Q: What does rMS-RPBEl give for the (101) surface of Mg5Zr4 [I4/mmm] (7.6 Å film)?
A: The work function is 3.52 eV.

Q: What does DFT-r2SCAN give for a (010) surface slab of ScHfAu4 (thickness ≈ 9 Å, indexed as {100} in the underlying tetragonal cell, Pt substituted for the outermost Au)?
A: The work function is 4.20 eV.